crystal & space group & case & method & remark & result \\
\hline
rhombohedral SnSi3 & R-3m & neutral missing Si atom (next to 1 Si and 3 Sn), 32-site supercell & LAK & - & density of states within about 0.4 eV of the Fermi level 0.155 states/eV per atom \\
CuCrSe2 & R3m & neutral Cr vacancy, 28-atom cell & LDA & - & density of states within about 0.4 eV of the Fermi level 0.342 states/eV per atom; spin polarisation near the Fermi level 54.62 %; net spin moment of the cell 15.45 μB; largest spin moment on one atom 2.525 μB \\
cubic Ga16Ni7Ti6 & Fm-3m & - & optB88-vdW & - & density of states within about 0.4 eV of the Fermi level 0.445 states/eV per atom \\
trigonal NiCo2Si6 & P-3m1 & substitutional Fe impurity at the Co site, 12.5% Fe substitution & r2SCAN & - & density of states within about 0.4 eV of the Fermi level 0.276 states/eV per atom \\
cubic ZnLi3 & Fm-3m & - & PBE+D3(BJ) & - & density of states within about 0.4 eV of the Fermi level 0.429 states/eV per atom \\
orthorhombic VTi2WO8 & Cmm2 & neutral missing O atom (site 1 of 4), 24-site supercell & r2SCAN & - & density of states within about 0.4 eV of the Fermi level 0.301 states/eV per atom; spin polarisation near the Fermi level 57.08 %; net spin moment of the cell 5.998 μB; largest spin moment on one atom 1.622 μB \\
shandite-type Sn2Ni3S2 & - & substitutional As impurity at the Sn site (8-fold site), 25% As substitution & LDA & - & density of states within about 0.4 eV of the Fermi level 0.462 states/eV per atom \\
trigonal W3TaS6Te2 & P3m1 & neutral antisite Te on the S sublattice (site 3 of 6), 36-site supercell & PBE+D3(BJ) & - & density of states within about 0.4 eV of the Fermi level 0.236 states/eV per atom \\
trigonal SnSi5 & P-3m1 & substitutional In impurity at the Si site (site 4 of 5), 1 in every 30 substituted & PBEsol & - & density of states within about 0.4 eV of the Fermi level 0.138 states/eV per atom \\
ZrTiSe4 & - & sheet & WC & doubtful: the average over energy may be far from the value at the Fermi level itself, and can even change the other way & density of states within about 0.4 eV of the Fermi level 0.199 states/eV per atom \\
HfSeTe & - & substitutional As impurity at the Te site in a sheet, 25% As substitution & WC & doubtful & density of states within about 0.4 eV of the Fermi level 0.266 states/eV per atom \\
hexagonal Nb5TaC6 & P-6 & neutral missing Nb atom (site 1 of 4), 36-site supercell & PBEsol & - & density of states within about 0.4 eV of the Fermi level 0.400 states/eV per atom \\
orthorhombic In2Cu3Ag3 & Pmm2 & - & PBE & - & density of states within about 0.4 eV of the Fermi level 0.297 states/eV per atom \\
Nb4Se3S5 & - & 2D form & rSCAN & doubtful & density of states within about 0.4 eV of the Fermi level 0.650 states/eV per atom \\
hexagonal SnCdLi & P6_3/mmc & - & PBEsol & - & density of states within about 0.4 eV of the Fermi level 0.368 states/eV per atom \\
rhombohedral Ir3CrSi4 & R3 & - & LDA & - & density of states within about 0.4 eV of the Fermi level 0.582 states/eV per atom; spin polarisation near the Fermi level 3.30 %; largest spin moment on one atom 0.432 μB \\
Ag & - & Au substitutional, 1 in every 27 substituted & PBEsol & doubtful: the k-mesh, or the interpolation on it, may be too coarse & density of states within about 0.4 eV of the Fermi level 0.305 states/eV per atom \\
W3Mo5 & Pmmm & neutral W vacancy (next to 6 Mo and 2 W), 32-atom cell & PBEsol & - & density of states within about 0.4 eV of the Fermi level 0.589 states/eV per atom \\
trigonal Ti3LiS6 & P-3m1 & substitutional Pb impurity at the Ti site (site 2 of 2), 1 in every 9 substituted & PBE & - & density of states within about 0.4 eV of the Fermi level 0.432 states/eV per atom \\
orthorhombic AlZr2HfC4 & Pmmm & substitutional Nb impurity at the Zr site, 25% Nb substitution & LDA (VWN) & - & density of states within about 0.4 eV of the Fermi level 0.291 states/eV per atom \\
tetragonal CuPd3 & I4/mmm & - & AM05 & doubtful & density of states within about 0.4 eV of the Fermi level 1.037 states/eV per atom \\
hexagonal SiC & P6_3/mmc & neutral antisite Si on the C sublattice, 36-site supercell & PBEsol & - & density of states within about 0.4 eV of the Fermi level 0.119 states/eV per atom \\
FeB-type TiSi & Pnma & - & PBE & doubtful: the average over energy may be far from the value at the Fermi level itself, and can even change the other way & density of states within about 0.4 eV of the Fermi level 0.422 states/eV per atom \\
monoclinic Al2Ga3InAs4N2 & Cm & - & WC & - & density of states within about 0.4 eV of the Fermi level 0.067 states/eV per atom; energy of mixing from InGa3Al2N6 and InGa3Al2As6 in the Cm structure 170.4 meV/atom \\
tetragonal WSi2 & I4/mmm & Ga substituting for Si, 1 in 18 & revPBE & doubtful & density of states within about 0.4 eV of the Fermi level 0.173 states/eV per atom \\
orthorhombic TaTiSiGe & Pmmn & - & BLYP & - & density of states within about 0.4 eV of the Fermi level 0.487 states/eV per atom \\
antiperovskite AlSc3C & - & - & PBEsol & - & density of states within about 0.4 eV of the Fermi level 0.373 states/eV per atom \\
monoclinic Zr6TaHfSi8 & Pm & - & PBE & - & density of states within about 0.4 eV of the Fermi level 0.340 states/eV per atom; energy of mixing from HfZr3Si4 and TaZr3Si4 in the Pm structure -0.557 meV/atom \\
Au2InGa2 & P63/mmc & Cd substituting for Ga, 25% Cd & r2SCAN & - & density of states within about 0.4 eV of the Fermi level 0.337 states/eV per atom \\
211 MAX phase AlNb2C & - & neutral missing Nb atom, 32-site supercell & MS2 & - & density of states within about 0.4 eV of the Fermi level 0.376 states/eV per atom \\
orthorhombic MoB4 & Immm & - & PBE & - & density of states within about 0.4 eV of the Fermi level 0.102 states/eV per atom \\
Nb & - & neutral H at an interstitial site, 32-site supercell & rSCAN & doubtful & density of states within about 0.4 eV of the Fermi level 1.270 states/eV per atom \\